Computed values

| Formula | Space group | Method | E_f [eV per atom] |
|---|---|---|---|
| Hf5TiMo2N8 | P2/m | PBEsol | -1.56 |